Simulation summary

When CuInSiS4 [I-4] is calculated with revM06, the calculated smallest valence-to-conduction band gap at the same k-point is 4.545 eV.